{"formula": "β-Si3N4", "sg": "No. 176", "case": "Hf–vacancy complex (Hf_Si–V_N), charge -1, on the N site with 3 Si at 1.73 Å, atom: N with 2 Si at 1.68 to 1.69 Å and 1 Hf at 2.05 Å, 2.1 Å from the defect", "xc": "PBEsol ΔSCF on r2SCAN geometries", "remark": "such values missed their lab check", "N 1s binding energy shift with respect to the corresponding site in the pristine bulk [eV]": -1.41, "N 1s BE shift referenced to the mean over N sites in the pristine host [eV]": -1.32}
{"formula": "bare TiN(100)", "case": "N atom (bonded to 2 C and Sn; N-C 1.44 Å, N-Sn 2.02 Å) of intact adsorbed Sn(NMe2)4, coverage 0.86 per nm²", "xc": "PBEsol ΔSCF on r2SCAN+rVV10 geometries", "remark": "not checked against measurements; at best metastable, as a reacted form is lower; the hole is probably overscreened in this small cell; a charge-transfer final state, so the main line may lie higher", "vacuum-referenced N 1s binding-energy shift (using the adsorbate-free surface work function) relative to N bonded to 2 C and Sn in gaseous Sn(NMe2)4 [eV]": -1.15}
{"formula": "Al0.25Ga0.75N grown pseudomorphically on GaN(0001)", "case": "N atom (bonded to 3 Ga at 1.87 to 2.02 Å and 1 Al at 1.91 Å; 3.2 Å from the defect's centre; 1.0 Å into the Al0.25Ga0.75N from the interface at the Ga face (0001) of GaN) at an N vacancy (charge +3; 1.0 Å into the Al0.25Ga0.75N from the interface at the Ga face (0001) of GaN) in a stack", "xc": "HSE06 ΔSCF", "remark": "atoms' shifts narrowly missed their lab check; one small model of the interface; the alloy is an ordered stand-in; includes this model's interface dipole", "N 1s core-level shift relative to the mean binding energy inside defect-free GaN [eV]": 1.33}
{"formula": "hydroxylated bixbyite In2O3(111), with 3.4 bridging OH per nm²", "case": "N atom (in C8H24N4Ta; bonded to 2 C and Ta; accepting an H bond from O; one of 2 alike) of the adsorbed product of the step O-H* + Ta(NMe2)5 → O-Ta(NMe2)4* + HNMe2, coverage 0.56 per nm²", "xc": "PBEsol ΔSCF on r2SCAN+rVV10 geometries", "remark": "not checked against measurements; the product may have lower forms", "N 1s binding energy shift with respect to N bonded to 2 C and Ta in gaseous pentakis(dimethylamido)tantalum, average of 5 such atoms [eV]": -0.55}
{"formula": "hydroxylated monoclinic HfO2(-111), with 2.3 terminal OH and 2.3 bridging OH per nm²", "case": "N atom (in C16H40N4Ta; bonded to C and Ta) of reacted Ta(NtBu)(NEt2)3 (turned into C16H40N4Ta (with H from the slab, on O)), coverage 0.57 per nm²", "xc": "PBEsol ΔSCF on r2SCAN+rVV10 geometries", "remark": "not checked against measurements; other products may be lower", "core-level N 1s binding-energy shift (relative to N bonded to C and Ta in gaseous Ta(NtBu)(NEt2)3) [eV]": -0.24}
{"formula": "Si3N4/GaN (polar faces)", "case": "N atom (bonded to 3 Si at 1.72 to 1.73 Å; 2.8 Å from the defect's centre; 3.5 Å into the amorphous Si3N4 from the interface at the Ga face (0001) of GaN) at an N vacancy (charge +3; 5.1 Å into the amorphous Si3N4 from the interface at the Ga face (0001) of GaN) in a stack", "xc": "PBEsol ΔSCF on HSE06 geometries", "remark": "atoms' shifts narrowly missed their lab check; one small model of the interface; includes a wider rearrangement of the stack; a lower structure may be missing", "N 1s binding energy shift with respect to the same atom without the defect [eV]": 1.04, "initial-state N 1s binding energy shift relative to the same atom in the defect-free structure [eV]": 1.14, "ΔEB^final(N 1s), screening term only, vs. the same atom without the defect [eV]": -0.10}
{"formula": "Si3N4/Al0.25Ga0.75N (polar faces)", "case": "N atom (bonded to 2 Si at 1.74 to 1.75 Å and 1 Al at 1.90 Å; 0.0 Å from the defect's centre; 1.1 Å into the amorphous Si3N4 from the interface at the metal face (0001) of Al0.25Ga0.75N) at an N dangling bond (backed by two Si and one Al) (charge -1; 1.1 Å into the amorphous Si3N4 from the interface at the metal face (0001) of Al0.25Ga0.75N) in a stack", "xc": "HSE06 ΔSCF", "remark": "atoms' shifts narrowly missed their lab check; one small model of the interface", "N 1s binding energy shift with respect to the same atom without the defect [eV]": -2.66}
{"formula": "HfSiO4", "sg": "No. 141", "case": "N–H complex (N_O–H_i), charge +2, atom: N with 1 H at 1.03 Å, 1 O at 1.51 Å, 1 Si at 1.83 Å and 1 Hf at 2.20 Å, part of the defect", "xc": "HSE06 ΔSCF on r2SCAN geometries", "remark": "such values missed their lab check", "N 1s XPS chemical shift vs. N on the O site (q = -1) [eV]": 6.82}
{"formula": "rhombohedral LaAlO3", "sg": "No. 167", "case": "F–N complex (F_O–N_O), charge 0, atom: N with 2 Al at 1.88 to 1.91 Å and 4 La at 2.52 to 2.76 Å, part of the defect", "xc": "r2SCAN ΔSCF", "remark": "such values missed their lab check", "N 1s XPS chemical shift vs. N on the O site (q = -1) [eV]": 0.22, "initial-state contribution to the N 1s core-level shift relative to substitutional N on the O site in charge state -1 [eV]": 0.22, "core-hole screening contribution to the N 1s binding-energy shift with respect to substitutional N_O with charge -1 [eV]": 0.00}
{"formula": "wurtzite AlN", "sg": "No. 186", "case": "Ca–Si complex (Ca_Al–Si_Al), charge 0, atom: N with 1 Si at 1.71 Å, 2 Al at 1.87 to 1.89 Å and 1 Ca at 2.23 Å, 1.7 Å from the defect", "xc": "r2SCAN ΔSCF", "remark": "such values missed their lab check", "N 1s binding energy shift with respect to the pristine bulk [eV]": -0.13, "initial-state contribution to the N 1s core-level shift relative to the perfect crystal [eV]": -0.15, "final-state term of the N 1s CLS (referenced to the defect-free bulk) [eV]": 0.02}
{"formula": "clean Ge(100)-p(2×2) with buckled dimers", "case": "N atom (bonded to 2 C and Hf, and to Ge of the surface; one of 2 alike) of intact adsorbed Hf(NMe2)4, coverage 0.78 × 10¹⁴ cm⁻²", "xc": "r2SCAN ΔSCF on r2SCAN+rVV10 geometries", "remark": "not checked against measurements", "N 1s XPS chemical shift vs. N bonded to 2 C and one Hf in gaseous tetrakis(dimethylamido)hafnium [eV]": 0.79, "N 1s core-level shift in the initial-state approximation, referenced to N bonded to 2 C and Hf in gas-phase Hf[N(CH3)2]4 [eV]": 2.74, "final-state contribution to the N 1s binding energy shift relative to N bonded to 2 C and Hf in gas-phase Hf(NMe2)4 [eV]": -1.95}
{"formula": "bare CoSi2(111) slab whose topmost trilayer is Si–Co–Si", "case": "N atom (bonded to 2 C and Si, and to Si of the surface; one of 2 alike) of intact adsorbed SiH2(NEt2)2, coverage 0.91 × 10¹⁴ cm⁻²", "xc": "r2SCAN ΔSCF on r2SCAN+rVV10 geometries", "remark": "not checked against measurements; partly dissociated, with a bond stretched by over 18%; at best metastable, as a reacted form is lower", "core-level N 1s binding-energy shift (relative to N bonded to 2 C and Si in gaseous SiH2(NEt2)2, after adding the adsorbate-free surface's work function) [eV]": 0.19}
{"formula": "nitrided SiO2 on the polar faces of 4H-SiC", "case": "N atom (bonded to 4 Si at 1.80 to 1.92 Å; 4.2 Å from the defect's centre; 1.0 Å into the amorphous SiO2 from the interface at the Si face (0001) of 4H-SiC) at an O vacancy (charge +2; 3.9 Å into the amorphous SiO2 from the interface at the Si face (0001) of 4H-SiC) in a stack", "xc": "HSE06 ΔSCF", "remark": "atoms' shifts narrowly missed their lab check; one small model of the interface; not converged with the cell's size", "N 1s binding energy shift with respect to the same atom without the defect [eV]": 2.38}
{"formula": "a-Ta2O5 (4.7 OH/nm²)", "case": "N atom (in C4H13N2OTi; bonded to 2 C and Ti, and to Ta of the surface) of the adsorbed product of the step O-Ti(NMe2)3* + H2O → O-Ti(NMe2)2(OH)* + HNMe2 (earlier: Ti(NMe2)4 binds at O-H and loses NMe2 as HNMe2), coverage 0.79 × 10¹⁴ cm⁻²", "xc": "r2SCAN ΔSCF on r2SCAN+rVV10 geometries", "remark": "not checked against measurements; one small patch, and a learned potential made the glass; the surface is metastable, as it has a lower form; the product may have lower forms", "N 1s binding energy minus that of N bonded to 2 C and Ti in gas-phase Ti(NMe2)4 [eV]": -0.26, "initial-state part of the N 1s shift (relative to N bonded to 2 C and Ti in gaseous Ti(NMe2)4) [eV]": 0.81, "final-state (screening) part of the N 1s shift (relative to N bonded to 2 C and Ti in gaseous Ti(NMe2)4) [eV]": -1.07}
{"formula": "pristine (010) facet of Pnma NiSi (smallest lattice constant b)", "case": "N atom (bonded to 2 C and Zr, and to Si of the surface; one of 2 alike) of intact adsorbed Zr(NMe2)4, coverage 0.44 × 10¹⁴ cm⁻²", "xc": "RPBE ΔSCF on r2SCAN+rVV10 geometries", "remark": "not checked against measurements; the thin slab distorts; the surface is metastable, as it has a lower form; partly dissociated, with a bond stretched by over 18%", "N 1s XPS chemical shift vs. N bonded to 2 C and Zr in gas-phase Zr[N(CH3)2]4 (adsorbate-free surface work function added) [eV]": 0.76}
{"formula": "bare Mo(110)", "case": "N atom (bonded to 2 H and C, and to Mo of the surface) of intact adsorbed MeNH2, coverage 0.89 per nm²", "xc": "PBEsol ΔSCF on r2SCAN+rVV10 geometries", "remark": "not checked against measurements", "core-level N 1s binding-energy shift (relative to N bonded to 2 H and C in gaseous MeNH2, after adding the adsorbate-free surface's work function) [eV]": -0.41}
{"formula": "clean InP(110)", "case": "N atom (bonded to 3 H, and to In of the surface) of intact adsorbed NH3, coverage 0.68 × 10¹⁴ cm⁻²", "xc": "PBEsol ΔSCF on r2SCAN+rVV10 geometries", "remark": "not checked against measurements", "EB(N 1s) − EB(N 1s of N bonded to 3 H in gas-phase NH3) [eV]": -0.49}
{"formula": "SiO2/Si3N4", "case": "N atom (bonded to 3 Si at 1.70 to 1.76 Å; 2.9 Å from the defect's centre; 6.2 Å into the amorphous Si3N4 from the other interface) at an N vacancy (charge 0; spin moment 1 μB; 6.2 Å into the amorphous Si3N4 from the interface) in a stack", "xc": "PBEsol ΔSCF on HSE06 geometries", "remark": "atoms' shifts narrowly missed their lab check; one small model of the interface; the mean of any spin-split line", "N 1s binding energy shift with respect to the same atom without the defect [eV]": -0.32}
{"formula": "TiO2(001) (anatase, hydroxylated, terminal OH at 4.7 nm⁻²)", "case": "N atom (bonded to 2 C and Si) of intact adsorbed SiMe2(NMe2)2, coverage 0.78 × 10¹⁴ cm⁻²", "xc": "HSE06 ΔSCF on r2SCAN+rVV10 geometries", "remark": "not checked against measurements; the real surface's full reconstruction is left out; at best metastable, as a reacted form is lower", "ΔEb(N 1s) vs. N bound to 2 C and one Si in gaseous (CH3)2Si[N(CH3)2]2 [eV]": 0.26}
{"formula": "hydroxylated wurtzite ZnO(10-10), with 3.0 terminal OH, 3.0 bridging OH and 3.0 H2O per nm²", "case": "N atom (in C4H13N2Si; bonded to 2 C and Si; accepting an H bond from O) of the adsorbed product of the step O-H* + SiH(NMe2)3 → O-SiH(NMe2)2* + HNMe2, coverage 0.75 per nm²", "xc": "HSE06 ΔSCF on r2SCAN+rVV10 geometries", "remark": "not checked against measurements; the product may have lower forms", "N 1s binding energy shift with respect to N bound to 2 C and one Si in gaseous tris(dimethylamino)silane [eV]": -0.09}
{"formula": "SiO2(101) (α-cristobalite, 4.9 F nm⁻²)", "case": "N atom (bonded to 2 C and Hf; one of 3 alike) of intact adsorbed Hf(NEtMe)4, coverage 0.61 × 10¹⁴ cm⁻²", "xc": "r2SCAN ΔSCF on r2SCAN+rVV10 geometries", "remark": "not checked against measurements", "change in N 1s binding energy from its value for N bonded to 2 C and one Hf in tetrakis(ethylmethylamido)hafnium(IV) vapour [eV]": 0.61, "initial-state contribution to the N 1s core-level shift relative to N bonded to 2 C and Hf in gas-phase Hf(NEtMe)4 [eV]": 1.15, "ΔBE_final-state(N 1s) relative to N bonded to 2 C and Hf in TEMAHf(g) [eV]": -0.54}
{"formula": "clean GaAs(110)", "case": "N atom (bonded to 2 C and Zr, and to Ga of the surface; one of 2 alike) of intact adsorbed Zr(NMe2)4, coverage 0.74 × 10¹⁴ cm⁻²", "xc": "r2SCAN ΔSCF on r2SCAN+rVV10 geometries", "remark": "not checked against measurements", "N 1s core-level shift relative to N bonded to 2 C and Zr in gas-phase Zr(NMe2)4 [eV]": 0.83, "N 1s core-level shift excluding final-state screening (vs. N coordinated to 2 C and one Zr in Zr(NMe2)4 gas) [eV]": 2.47, "final-state contribution to the N 1s core-level shift vs. N bonded to 2 C and Zr in gas-phase Zr(NMe2)4 [eV]": -1.64}
{"formula": "clean Si(100)-p(2×2) with buckled dimers", "case": "N atom (bonded to 2 C and Zr) of intact adsorbed ZrCp(NMe2)3, coverage 0.85 × 10¹⁴ cm⁻²", "xc": "r2SCAN ΔSCF on r2SCAN+rVV10 geometries", "remark": "not checked against measurements; partly dissociated, with a bond stretched by over 18%", "core-electron binding-energy shift, N 1s, relative to N bonded to 2 C and Zr in ZrCp(NMe2)3 gas, averaged over 3 such sites [eV]": 0.41, "initial-state part of the N 1s shift (relative to N bonded to 2 C and Zr in gaseous ZrCp(NMe2)3, a mean over 3 such atoms) [eV]": 2.06, "final-state (screening) part of the N 1s shift (relative to N bonded to 2 C and Zr in gaseous ZrCp(NMe2)3, a mean over 3 such atoms) [eV]": -1.65}
{"formula": "pristine Al(111)", "case": "N atom (bonded to 2 C and Hf, and to Al of the surface; one of 2 alike) of intact adsorbed Hf(NEtMe)4, coverage 0.69 × 10¹⁴ cm⁻²", "xc": "PBEsol ΔSCF on r2SCAN+rVV10 geometries", "remark": "not checked against measurements", "core-level N 1s binding-energy shift (relative to N bonded to 2 C and Hf in gaseous Hf(NEtMe)4, after adding the adsorbate-free surface's work function) [eV]": 0.02}
{"formula": "hexagonal BN", "case": "C–Mg complex (C_B–Mg_B), at the measured lattice, charge 0, atom: N with 1 C at 1.30 Å, 1 B at 1.44 Å and 1 Mg at 1.94 Å, 1.3 Å from the defect", "xc": "PBEsol ΔSCF on r2SCAN geometries", "remark": "such values missed their lab check", "N 1s binding energy shift with respect to the pristine bulk [eV]": -0.48}
{"formula": "hydroxylated (-111) surface of monoclinic ZrO2 with 4.5 bridging OH groups per nm²", "case": "N atom (bonded to 3 F, and to Zr of the surface) of intact adsorbed NF3, coverage 0.75 × 10¹⁴ cm⁻²", "xc": "PBEsol ΔSCF on r2SCAN+rVV10 geometries", "remark": "not checked against measurements; at best metastable, as a reacted form is lower; less sure, as electrons probably drifted into a level that the hole pulls down; functionals disagree widely", "EB(N 1s) − EB(N 1s of N bonded to 3 F in gas-phase NF3) [eV]": -2.24}
{"formula": "Si3N4/Si(001)", "case": "N atom (bonded to 1 H at 1.02 Å and 2 Si at 1.70 to 1.73 Å; 0.5 Å from the defect's centre; 0.1 Å into the amorphous Si3N4 from the interface) at an N dangling bond (backed by two Si) with added H (charge +2; 0.1 Å into the amorphous Si3N4 from the interface) in a stack", "xc": "PBEsol ΔSCF on HSE06 geometries", "remark": "atoms' shifts narrowly missed their lab check; one small model of the interface; includes a wider rearrangement of the stack", "ΔEB(N 1s) referenced to the average line position inside the a-Si3N4 layer without the defect [eV]": 0.84, "nitrogen 1s chemical shift excluding final-state screening, referred to the average photoemission line inside the amorphous Si3N4 film without the defect [eV]": 0.92, "final-state contribution to the N 1s core-level shift relative to the mean line inside defect-free amorphous Si3N4 [eV]": -0.08}
{"formula": "adsorbate-free cubic-phase TaN(100) with structural distortion", "case": "N atom (bonded to N, and to Ta of the surface) of intact adsorbed N2, coverage 0.65 × 10¹⁴ cm⁻²", "xc": "PBEsol ΔSCF on r2SCAN+rVV10 geometries", "remark": "not checked against measurements; the thin slab distorts; the surface is metastable, as it has a lower form; the slab is probably too thin, so it may be 0.4 eV off", "N 1s XPS BE shift (ref. N bonded to N in N2 gas, adsorbate-free surface WF added) [eV]": -8.27}
{"formula": "TiN(001)/m-ZrO2(010)/TiN(001) stack with 5.5 extra O atoms per nm²", "case": "N atom (bonded to 4 Ti at 1.91 to 2.35 Å and 1 La at 2.35 Å; bonded to the added La; 0.3 Å into the electrode from the electrode's outer plane) at La on Ti's site (0.6 Å outside the electrode's outer plane) in a stack", "xc": "r2SCAN ΔSCF", "remark": "atoms' shifts narrowly missed their lab check; one small model of the interface", "N 1s binding energy shift with respect to the same atom without the defect [eV]": -0.44}
{"formula": "pristine Pt(111)", "case": "N atom (bonded to 2 C and Si, and to Pt of the surface) of intact adsorbed SiMe3(NMe2), coverage 0.94 × 10¹⁴ cm⁻²", "xc": "r2SCAN ΔSCF on r2SCAN+rVV10 geometries", "remark": "not checked against measurements", "core-level N 1s binding-energy shift (relative to N bonded to 2 C and Si in gaseous SiMe3(NMe2), after adding the adsorbate-free surface's work function) [eV]": 0.92, "N 1s BE shift (initial-state only, adsorbate-free surface WF added, vs. N bound to 2 C and Si in TMSDMA gas) [eV]": 3.85, "ΔBE_final(N 1s) (screening term, vs N bonded to 2 C and Si in gas-phase Me3SiNMe2, adsorbate-free surface WF added) [eV]": -2.93}
{"formula": "pristine Cu(111)", "case": "N atom (bonded to 2 C and Ti; N-C 1.45 to 1.46 Å, N-Ti 1.91 Å) of intact adsorbed Ti(NMe2)4, coverage 0.67 × 10¹⁴ cm⁻²", "xc": "r2SCAN ΔSCF on r2SCAN+rVV10 geometries", "remark": "not checked against measurements", "N 1s binding energy shift with respect to N bound to 2 C and one Ti in gas-phase TDMAT (work function of the adsorbate-free surface added) [eV]": 0.18, "initial-state part of the N 1s shift (relative to N bonded to 2 C and Ti in gaseous Ti(NMe2)4, after adding the adsorbate-free surface's work function) [eV]": 2.31, "final-state (screening) part of the N 1s shift (relative to N bonded to 2 C and Ti in gaseous Ti(NMe2)4, after adding the adsorbate-free surface's work function) [eV]": -2.13}
{"formula": "HfO2-on-GaN heterostructure with (0001) substrate orientation", "case": "N atom (bonded to 4 Ga at 1.88 to 2.04 Å; 1.9 Å from the defect's centre; 1.5 Å into the GaN from the interface at the Ga face (0001) of GaN) at a Ga dangling bond (backed by three N) (charge +1; 1.2 Å into the GaN from the interface at the Ga face (0001) of GaN) in a stack", "xc": "r2SCAN ΔSCF on HSE06 geometries", "remark": "atoms' shifts narrowly missed their lab check; one small model of the interface", "N 1s binding energy shift with respect to the same atom without the defect [eV]": 0.75}